DFT results

Q: What does r2SCAN + one-dimensional multiphonon theory with HSE06 coupling give for a phosphorus dopant on a hafnium site in monoclinic HfO2 (P21/c, No. 14) (net spin 0 μB at charge +1 and 1 μB at charge 0, in a metastable form at charge 0) (remark: one charge is never the lowest (negative U); from an extrapolated curve; near or past the s-wave limit, so it only shows fast capture; such values missed their lab check badly, and real capture can be far faster)?
A: The electron capture cross section by direct multiphonon emission at 300 K for the defect in charge state +1 is 3.8e-15 cm².